Simulation summary

1. BaNiSn2 (Cmcm): DFT (r2SCAN) lowest zone-centre optic mode frequency (negative when imaginary) 53.04 1/cm
2. Pt3SSe5 (P31m): r2SCAN+D3(BJ) (remark: doubtful) νH 0.225
3. AuTa6Zn (P4/mmm): PET-OMAD-S (machine-learned potential) lowest zone-centre optic mode frequency (negative when imaginary) 29.81 1/cm
4. LiRhSiZr (F-43m): DFT (r2SCAN) lowest zone-centre optic mode frequency (negative when imaginary) 206.3 1/cm
5. magnesium diiodide (MgI2), 2D form: DFT (LDA) E_vac − E_CBM 2.9 eV
6. Al3In2P5 (R3m): DFT (r2SCAN) hole conductivity effective mass (directional harmonic mean) 0.320 m_0
7. Mn6SnZn (Pm): HISS calculated Eg 0.0 eV
8. O9Pb3Ti2Zr (P4/mmm), P = 1.5 GPa: DFT-PBEsol atomic volume 13 Å³/atom
9. GeSi5Y4 (C2/m), +1% [001] uniaxial strain: DFT (r2SCAN) length of lattice vector a 7.245 Å, lattice constant b 8.433 Å, lattice parameter c 7.299 Å, crystallographic density Dx 4.628 g cm⁻³, mean nearest-neighbor separation 2.689 Å, shortest Si–X distance (X in the first shell) 2.406 Å
10. MgSc3S (Cmmm): MACE-MPA-0 (machine-learned potential) G_VRH 32.78 GPa, E_Hill 84.26 GPa, νH 0.285, longitudinal wave velocity of the polycrystalline aggregate 6.243 km/s, transverse elastic wave velocity in the polycrystal 3.423 km/s, ΘD (elastic) 401.3 K
11. CS2 (Pa-3): r2SCAN+rVV10 hole conductivity effective mass (directional harmonic mean) 1.587 m_0
12. F3InNb (Pm-3m): vdW-DF3-opt1 atomic volume 16 Å³/atom
13. lanthanum diantimonide (LaSb2) (P4/nmm): DFT-PBEsol density of states within about 0.4 eV of the Fermi energy 0.659 states/eV per atom
14. O3ScTi (Pm-3m): DFT-PBEsol E_form -2.8 eV atom⁻¹
15. MoTa2Ti (P42/mmc): PET-MAD-S 1.6 (machine-learned potential) G_VRH 49.26 GPa, E_Hill 132.8 GPa, highest Γ-point phonon frequency of the simulation cell 242.8 1/cm, total energy with respect to the Fm-3m-ordered phase 8.113 meV per atom, νH 0.347, longitudinal wave velocity of the polycrystalline aggregate 4.161 km/s
16. C4TiV5 (P4/m): BLYP (remark: doubtful: it includes the strain energy of another functional's geometry) E_form -0.4 eV atom⁻¹
17. Br6GaTi (R-3): DFT-PBEsol (remark: without LO-TO splitting) highest Γ-point phonon frequency 228 1/cm
18. Sr2FeAsO6 (I4/m), spins ferromagnetic: GW (G0W0 from r2SCAN) optical transition energy (median) 10.21 eV
19. Ba2SnBi5 (I4mm), on the lattice of Ba2AlBi5: DFT-PBEsol mean nearest-neighbor separation 3.300 Å, ⟨dNN⟩ (Sn site, 4-fold coordination) 3.181 Å
20. HfMnPt2 (P4/mmm): DFT-PBEsol E_form -0.8 eV atom⁻¹
21. C14H24N2NiO15P4 (C2/c), P = 4 GPa: rVV10 (remark: without LO-TO splitting) highest Γ-point phonon frequency 3264 1/cm
22. C2Si5Sn (Pmm2), shear strain of +5.4% between the [010] and [100] directions: GFN1-xTB (tight binding) (remark: doubtful: it relaxed to a cell whose proportions differ from the given one's by over 8%) density of states within about 0.2 eV of the Fermi energy 0.406 states/eV per atom, strain-induced change in total energy 14.50 meV per atom, σ_shear 5.744 GPa
23. HgPb3Te4 (R-3m): GFN1-xTB (tight binding) (remark: doubtful: the cell is unstable against strain in DFT) compression modulus 88 GPa
24. Sn7Si2C3 (Cm): DFT (r2SCAN) atomic volume 22 Å³/atom